First-principles data

rhombohedral WIrLi2O6 [R-3, no. 148] | DFT-LDA | calculated band gap: 0.00 eV
rhombohedral GaInS3 [R3c, no. 161], -1.5% biaxial strain in the (0001) plane | r2SCAN meta-GGA | strain normal to the (0001) plane: 1.091 %